La₃PtSi₂ in Pnma, No. 62 by linear response in PBEsol => electron-phonon interaction constant λ 0.44
CdPd₂Sr₂ in Immm, No. 71 by PBEsol => ρ(300 K) for 8 nm × 8 nm wire 17.4 μΩ-cm
BaP₂Sn₂ in R3̄m, No. 166 by HSE06 => atomic volume 27.9 Å3/atom
InSe₄Ta₂ in Imm2, No. 44 by r2SCAN+rVV10 => Drude plasma frequency for E ∥ a 2.42 eV, plasma energy along the b direction 0.46 eV, c-axis plasma energy ħω_p 2.81 eV, ω_p (maximum over directions) 2.81 eV